Simulation summary

| compound | case | functional | remark | E_vac − E_F [eV] |
|---|---|---|---|---|
| TaS2 (tantalum sulfide) | 2D sheet, +2.4% uniaxial strain in its plane, at right angles to a shortest lattice vector, other dimensions held | r²SCAN | - | 6.08 |
| GeSeTe | 2D sheet, -1% biaxial strain in its plane | HSE06 | - | 5.25 |
| ordered Sn0.5Ge0.5Bi2Se4 | 2D sheet, +2% biaxial strain in its plane | LDA | doubtful | 5.88 |
| HfSnTeS3 | sheet | TASK | doubtful | 5.54 |